According to a constant relaxation time in r2SCAN with spin-orbit coupling, tetragonal NdCuOTe (P4/nmm) (temperature: 600, doping: 20) has an n-type Seebeck coefficient S (CRTA, n = 10²⁰ cm⁻³, T = 600 K) of -312 μV K⁻¹ and a thermopower at 600 K for hole doping of 10²⁰ cm⁻³ within the constant scattering time approximation of 198 μV K⁻¹.

According to Boltzmann transport at a constant relaxation time (r2SCAN's bands fitted to HSE06's, with spin-orbit coupling), orthorhombic YTeCl (Pmmn) (temperature: 600, bands: hse06, doping: 20) has an n-type Seebeck coefficient S (CRTA, n = 10²⁰ cm⁻³, T = 600 K) of -275 μV K⁻¹, a conductivity effective mass at an electron concentration of 10²⁰ cm⁻³ and 600 K of 1.08 m₀, a Fermi surface complexity factor at 600 K for an electron concentration of 10²⁰ cm⁻³ of 2.4, a maximum n-type power factor at 600 K (τ = 10 fs) of 30.0 μW/(cm K²), a best-axis power factor S²σ at optimal electron doping at 600 K for a relaxation time of 10 fs of 65.2 μW/(cm K²) and a peak σS² along the most favorable axis relative to σS² along the least favorable axis at equal n-type doping (600 K) of 72.3.

At the Boltzmann transport at a constant relaxation time (r2SCAN's bands fitted to HSE06's, with spin-orbit coupling) level, B1 PbTe (temperature: 600, bands: hse06, doping: 20) shows an n-type Seebeck coefficient S (CRTA, n = 10²⁰ cm⁻³, T = 600 K) of -82 μV K⁻¹, a conductivity effective mass at an electron concentration of 10²⁰ cm⁻³ and 600 K of 0.12 m₀, a Fermi surface complexity factor at 600 K for an electron concentration of 10²⁰ cm⁻³ of 4.1, a maximum n-type power factor at 600 K (τ = 10 fs) of 15.1 μW/(cm K²), a best-axis power factor S²σ at optimal electron doping at 600 K for a relaxation time of 10 fs of 15.1 μW/(cm K²) and a peak σS² along the most favorable axis relative to σS² along the least favorable axis at equal n-type doping (600 K) of 1.0.

According to a constant relaxation time in r2SCAN, kesterite Cu2ZnSiTe4 (temperature: 600, doping: 20) has an n-type Seebeck coefficient S (CRTA, n = 10²⁰ cm⁻³, T = 600 K) of -137 μV K⁻¹ and a thermopower at 600 K for hole doping of 10²⁰ cm⁻³ within the constant scattering time approximation of 244 μV K⁻¹.

According to Boltzmann transport at a constant relaxation time (r2SCAN's bands fitted to HSE06's, with spin-orbit coupling), rhombohedral Ba2BiI (R-3m) (temperature: 600, bands: hse06, doping: 20) has an n-type Seebeck coefficient S (CRTA, n = 10²⁰ cm⁻³, T = 600 K) of -192 μV K⁻¹, a conductivity effective mass at an electron concentration of 10²⁰ cm⁻³ and 600 K of 0.41 m₀, a Fermi surface complexity factor at 600 K for an electron concentration of 10²⁰ cm⁻³ of 3.6, a maximum n-type power factor at 600 K (τ = 10 fs) of 27.4 μW/(cm K²), a best-axis power factor S²σ at optimal electron doping at 600 K for a relaxation time of 10 fs of 28.4 μW/(cm K²) and a peak σS² along the most favorable axis relative to σS² along the least favorable axis at equal n-type doping (600 K) of 1.1.

At the Boltzmann transport at a constant relaxation time (r2SCAN's bands fitted to HSE06's, with spin-orbit coupling) level, LuCuTe2 (P3m1) (temperature: 600, bands: hse06, doping: 20) shows an n-type Seebeck coefficient S (CRTA, n = 10²⁰ cm⁻³, T = 600 K) of -303 μV K⁻¹, a conductivity effective mass at an electron concentration of 10²⁰ cm⁻³ and 600 K of 0.49 m₀, a Fermi surface complexity factor at 600 K for an electron concentration of 10²⁰ cm⁻³ of 11.0, a maximum n-type power factor at 600 K (τ = 10 fs) of 78.2 μW/(cm K²), a best-axis power factor S²σ at optimal electron doping at 600 K for a relaxation time of 10 fs of 116.5 μW/(cm K²) and a peak σS² along the most favorable axis relative to σS² along the least favorable axis at equal n-type doping (600 K) of 62.3.

At the a constant relaxation time in r2SCAN with spin-orbit coupling level, rhombohedral Li4CaBi2 (R-3m) (temperature: 600, doping: 20) shows an n-type Seebeck coefficient S (CRTA, n = 10²⁰ cm⁻³, T = 600 K) of -222 μV K⁻¹ and a thermopower at 600 K for hole doping of 10²⁰ cm⁻³ within the constant scattering time approximation of 126 μV K⁻¹.

According to a constant relaxation time in r2SCAN with spin-orbit coupling, 1T-SnSe2 (P-3m1) has an n-type Seebeck coefficient S (CRTA, n = 10²⁰ cm⁻³, T = 600 K) of -227 μV K⁻¹ and a thermopower at 600 K for hole doping of 10²⁰ cm⁻³ within the constant scattering time approximation of 338 μV K⁻¹.

At the a constant relaxation time in r2SCAN with spin-orbit coupling level, tetragonal BaBe2P2 (I4/mmm) (temperature: 600, doping: 20) shows an n-type Seebeck coefficient S (CRTA, n = 10²⁰ cm⁻³, T = 600 K) of -176 μV K⁻¹ and a thermopower at 600 K for hole doping of 10²⁰ cm⁻³ within the constant scattering time approximation of 207 μV K⁻¹.

According to a constant relaxation time in r2SCAN with spin-orbit coupling, CsPbSb (Imm2) (temperature: 600, doping: 20) has an n-type Seebeck coefficient S (CRTA, n = 10²⁰ cm⁻³, T = 600 K) of -322 μV K⁻¹ and a thermopower at 600 K for hole doping of 10²⁰ cm⁻³ within the constant scattering time approximation of 253 μV K⁻¹.

At the Boltzmann transport at a constant relaxation time (r2SCAN's bands fitted to HSE06's, with spin-orbit coupling) level, hexagonal NaNbTe2 (P63/mmc) (temperature: 600, bands: hse06, doping: 20) shows an n-type Seebeck coefficient S (CRTA, n = 10²⁰ cm⁻³, T = 600 K) of -269 μV K⁻¹, a conductivity effective mass at an electron concentration of 10²⁰ cm⁻³ and 600 K of 0.60 m₀, a Fermi surface complexity factor at 600 K for an electron concentration of 10²⁰ cm⁻³ of 5.4, a maximum n-type power factor at 600 K (τ = 10 fs) of 46.5 μW/(cm K²), a best-axis power factor S²σ at optimal electron doping at 600 K for a relaxation time of 10 fs of 55.9 μW/(cm K²) and a peak σS² along the most favorable axis relative to σS² along the least favorable axis at equal n-type doping (600 K) of 1.4.

According to Boltzmann transport at a constant relaxation time (r2SCAN's bands fitted to HSE06's, with spin-orbit coupling), rhombohedral K3Au3Sb2 (R-3m) (temperature: 600, bands: hse06, doping: 20) has an n-type Seebeck coefficient S (CRTA, n = 10²⁰ cm⁻³, T = 600 K) of -136 μV K⁻¹, a conductivity effective mass at an electron concentration of 10²⁰ cm⁻³ and 600 K of 0.28 m₀, a Fermi surface complexity factor at 600 K for an electron concentration of 10²⁰ cm⁻³ of 2.9, a maximum n-type power factor at 600 K (τ = 10 fs) of 27.1 μW/(cm K²), a best-axis power factor S²σ at optimal electron doping at 600 K for a relaxation time of 10 fs of 32.8 μW/(cm K²) and a peak σS² along the most favorable axis relative to σS² along the least favorable axis at equal n-type doping (600 K) of 2.5.